First-principles data

Formula; Space group; System; Method; ε⊥ (normal to the (11-20) plane) [%]
alpha-Si3N4; P31c; +4.5% biaxial strain in the (11-20) plane; DFT (r2SCAN); -2.630
AlB2-type CrB2; P6/mmm; +1.5% biaxial strain in the (11-20) plane; DFT (r2SCAN); -0.528
hexagonal dilithium peroxide; P6_3/mmc; ε_biax = +2% in the (11-20) plane; DFT (r2SCAN); -0.788
cinnabar mercuric telluride; -; ε_biax = -1% in the (11-20) plane; hybrid DFT (HSE06); 0.346
B4PAs2Sb; R3m; +0.5% biaxial strain in the (11-20) plane; hybrid DFT (HSE06); -0.141
ordered Ga0.75Al0.25P0.25As0.75; R3m; ε_biax = -2.4% in the (11-20) plane; hybrid DFT (HSE06); 1.432
Mg2Cd2SSe3; P3m1; -1% biaxial strain in the (11-20) plane; DFT (r2SCAN); 1.107
CdGaSbS; R3m; ε_biax = -2.4% in the (11-20) plane; hybrid DFT (HSE06); 1.731